Computed values

Task: estimate the DFT-r2SCAN result for π-SmBO3 (space group C2/c).
Answer: E_f -3.34 eV atom⁻¹